[MACE-MPA-0+D3(BJ) (machine-learned potential)] MoCr2Ge6 (molybdenum chromium germanide) [C222, orthorhombic], neutral Ge-site vacancy (next to 2 Cr, 5 Ge and 3 Mo), pure-element reservoirs, 36-atom supercell: defect formation energy = 0.49 eV
[r2SCAN] Nb2CP MAX phase, neutral antisite P on the C sublattice, pure-element reservoirs, 32-atom supercell: defect formation energy = 0.98 eV
[PBE] V2NbN3 (vanadium niobium nitride) [P-6m2, hexagonal], neutral N self-interstitial, pure-element reservoirs, 24-atom supercell: defect formation energy = 4.62 eV
[PBE+D3(BJ)] Mg4ZnO5 [R-3m], neutral Mg-on-Zn antisite, 40-atom cell, from the pure elements (remark: doubtful: it includes the strain energy of another functional's geometry): defect formation energy = -2.90 eV
[LAK] MoWSe2Te2 [P3m1, trigonal], neutral antisite Te on the Se sublattice (next to 3 W), pure-element reservoirs, 24-atom supercell (remark: doubtful: it includes the strain energy of another functional's geometry): defect formation energy = 0.99 eV
[PET-MAD-S 1.6 (machine-learned potential)] ScGeSbTe4 [R3m, rhombohedral], neutral antisite Sc on the Sb sublattice, pure-element reservoirs, 28-atom supercell (remark: doubtful: it includes the strain energy of another functional's geometry): defect formation energy = -3.14 eV
[LDA] GaAlNP [R3m], neutral Al vacancy, 28-atom cell, from the pure elements (remark: doubtful: it includes the strain energy of another functional's geometry): defect formation energy = 3.79 eV
[SevenNet-l3i5 (machine-learned potential)] 6R-CaSi2, neutral Si-site vacancy (site 1 of 2), 24-atom supercell, Ca-rich conditions: defect formation energy = -0.05 eV
[LDA] Zr4Al3 intermetallic [Cmmm, orthorhombic], neutral Zr-site vacancy (8-fold site), 28-atom supercell, Al-rich conditions (remark: doubtful: it includes the strain energy of another functional's geometry): defect formation energy = 2.11 eV
[LAK] NbMoRu6 intermetallic [P4/mmm, tetragonal], neutral Nb-site vacancy, referenced to the elemental phases, 32 atoms per supercell, biaxial ε_∥ = +2% in (001) (remark: doubtful: it includes the strain energy of another functional's geometry): defect formation energy = 3.78 eV
[PET-OMat-S (machine-learned potential)] Hf5CN4 [R-3m, rhombohedral], neutral Hf-site vacancy (site 3 of 3), pure-element reservoirs, 30-atom supercell: defect formation energy = 2.03 eV
[r2SCAN] InCuGeSe4 [I-4, tetragonal], neutral antisite Cu on the In sublattice, pure-element reservoirs, 35-atom supercell: defect formation energy = 1.96 eV
[PBE] GaAl2Sb3 [P3m1], neutral Sb vacancy (next to 1 Al and 3 Ga), 24-atom cell, from the pure elements: defect formation energy = 2.68 eV
[PBE] NaLiNb2O6 [R3], neutral Li interstitial, 40-atom cell, from the pure elements: defect formation energy = -0.18 eV
[PBE] Li4SiO4 [P-1, triclinic], neutral Li-site vacancy (site 1 of 4), pure-element reservoirs, 54-atom supercell: defect formation energy = 4.63 eV
[PW91] Sn2RbAsBr2 [P-6m2, hexagonal], neutral Sn self-interstitial, pure-element reservoirs, 24-atom supercell (remark: doubtful: it includes the strain energy of another functional's geometry): defect formation energy = 1.22 eV
[SevenNet-l3i5 (machine-learned potential)] RuSeTe [Pmn21, orthorhombic], neutral Se self-interstitial, pure-element reservoirs, 24-atom supercell: defect formation energy = 1.72 eV
[PBEsol] Ru2CoNiAl4 intermetallic [R-3m, rhombohedral], neutral antisite Co on the Ru sublattice, pure-element reservoirs, 32-atom supercell (remark: doubtful: it includes the strain energy of another functional's geometry): defect formation energy = 0.49 eV
[PET-OMat-S (machine-learned potential)] SrZn13 intermetallic [Fm-3c, cubic], neutral Zn-site vacancy (12-fold site), 28-atom supercell, Sr-rich conditions: defect formation energy = -0.22 eV
[PBEsol] WMoInCsO8 [P3m1, trigonal], neutral O-site vacancy (site 2 of 4), pure-element reservoirs, 36-atom supercell (remark: doubtful: it includes the strain energy of another functional's geometry): defect formation energy = 4.82 eV
[PBEsol] SiGe [Imm2, orthorhombic], neutral Li at an interstitial site, +1.2% biaxial (110) strain, 32-atom supercell, Si-rich conditions: defect formation energy = 0.25 eV
[SevenNet-0 (machine-learned potential)] GaN (gallium nitride), neutral N-site vacancy, 36-atom supercell, Ga-rich conditions: defect formation energy = 3.37 eV
[SevenNet-0+D3(BJ) (machine-learned potential)] HfZrSe4 (hafnium zirconium selenide) [P-3m1, trigonal], neutral Se-site vacancy (site 1 of 4), pure-element reservoirs, 36-atom supercell: defect formation energy = 2.82 eV
[PBE+D3(BJ)] WSeTe [P-6m2, hexagonal], neutral antisite Se on the W sublattice (next to 6 Se), pure-element reservoirs, 24-atom supercell: defect formation energy = 3.98 eV
[r2SCAN] SnGeSb2Te5 [Cm], neutral Sn vacancy, 36-atom cell, from the pure elements: defect formation energy = 1.15 eV
[r2SCAN] rhodochrosite (MnCO3), neutral C-site vacancy, pure-element reservoirs, 40-atom supercell: defect formation energy = 5.13 eV
[PET-MAD-S 1.6 (machine-learned potential)] 4H-SiC, neutral C-site vacancy (site 2 of 2), 32-atom supercell, Si-rich conditions: defect formation energy = 3.81 eV
[PBEsol] Al4PSbAs2 [I-4, tetragonal], neutral antisite Sb on the P sublattice, pure-element reservoirs, 32-atom supercell: defect formation energy = 1.07 eV
[PET-MAD-S 1.6 (machine-learned potential)] GaIn3PSb3 [Pmm2, orthorhombic], neutral antisite Sb on the P sublattice, pure-element reservoirs, 32-atom supercell: defect formation energy = -0.03 eV
[PBEsol] TiGeO4 [P-421m, tetragonal], neutral Ge-site vacancy, pure-element reservoirs, 24-atom supercell (remark: doubtful: it includes the strain energy of another functional's geometry): defect formation energy = 10.25 eV
[r2SCAN] 4H-ZnS, neutral Zn-site vacancy (site 1 of 2), 32-atom supercell, Zn-rich conditions (remark: doubtful: it includes the strain energy of another functional's geometry): defect formation energy = 4.61 eV
[r2SCAN] GeSi3O8 [Cmmm, orthorhombic], neutral Si-site vacancy (site 2 of 2), pure-element reservoirs, 24-atom supercell: defect formation energy = 15.05 eV